Simulation summary

HfO₂ (Pca2₁), defect pair of Si replacing Hf and Si replacing Hf, defect charge 0, C1 point symmetry by HSE06 at r²SCAN's lattice -> mean distance from Si to 2 O neighbours (for the defect's Si with the shorter distance to its nearest O, 96-site cell) 1.706 Å, mean distance from Si to 3 O neighbours (for the defect's Si with the longer distance to its nearest O, 96-site cell) 1.741 Å